Simulation summary

orthorhombic CaTi<sub>2</sub>SnO<sub>6</sub>(011) (space group Pmc2<sub>1</sub>)
functional: r²SCAN+rVV10
surface energy: 1.03 J/m2

tetragonal Fe<sub>4</sub>CoSiB<sub>2</sub>(114) (space group I4/mcm)
functional: r2SCAN
surface energy: 2.34 J/m2

Aurivillius-phase BaBi<sub>2</sub>Nb<sub>2</sub>O<sub>9</sub>(310)
functional: r2SCAN
surface energy: 0.85 J/m2

rhombohedral ZnMoO<sub>2</sub>(01-15) (space group R-3m)
functional: r2SCAN
remark: perhaps lowered by a distortion
surface energy: 0.37 J/m2

BeGeAs2 (space group I-42d), (213) surface
functional: r2SCAN
remark: may be polar
surface energy: 1.06 J/m2

orthorhombic Fe<sub>3</sub>B(120) (space group Pnma)
functional: r2SCAN
surface energy: 2.85 J/m2

Y2Ti2Co15 (space group R-3m), (12-32) surface
functional: r2SCAN
surface energy: 2.22 J/m2

Zr5Sn3N (space group P63/mcm), (21-30) surface
functional: r2SCAN
surface energy: 1.56 J/m2